First-principles data

At the PET-OMat-S (machine-learned potential) level, tetragonal intermetallic FeNi9Zn2 [P4/mmm, #123] (at 2.5 GPa) shows a cell volume per atom of 11.1 A^3/atom. According to GFN1-xTB (tight binding), Nb8Au [I4/mmm] has a cell volume per atom of 18.0 A^3/atom.